Simulation summary

Calculations on a K interstitial in KTbS2 in #166 with DD-RSH-CAM (remark: 4f levels left out) yield a transition level above valence band (+1/0) of 3.89 eV and a transition level below conduction band (+1/0) of 0.06 eV.

With r2SCAN with HSE06 band edges, we obtain for Sr-site vanadium in Ba3SrO4 in #65 a unpaired electrons (charge +3) of 0.00, a unpaired electrons (charge +2) of 1 and a unpaired electrons (charge 0) of 3.